First-principles data

zirconium vanadium silicide Zr2VSi (space group C2/m) by r2SCAN → atomic volume 18.1 Å³ per atom